compound; symmetry; case; theory; result
CrS2 (chromium disulfide); Pa-3; -; DFT-HSE06; largest local spin magnetic moment μ_spin 2.902 Bohr magnetons
Co2CrGaO6; R3; +1.6% biaxial strain in the (0001) plane; HSE03; "largest local spin magnetic moment μ_spin 2.828 Bohr magnetons; median of the optical transition energies 4.343 eV"
BaLaMn2S5; P4/mmm; -; HSE12s; largest local spin magnetic moment μ_spin 4.287 Bohr magnetons
Cs2FeBrF6; I4/mmm; collinear AFM, moments changing sign from one (110) plane to the next; DFT-HSE06; largest local spin magnetic moment μ_spin 4.320 Bohr magnetons
CaMnAs2; I4/mmm; at 1.5 GPa; DFT-HSE06; largest local spin magnetic moment μ_spin 3.834 Bohr magnetons
K2NiCl4; I4/mmm; -; DFT-r2SCAN; largest local spin magnetic moment μ_spin 1.655 Bohr magnetons
K2MoOCl5 (potassium oxopentachloromolybdate(V)); I4mm; -2% uniaxial strain parallel to [100]; revTPSS; largest local spin magnetic moment μ_spin 0.842 Bohr magnetons
Na3Li5MnO6; Cmc21; -; DFT-r2SCAN; largest local spin magnetic moment μ_spin 2.700 Bohr magnetons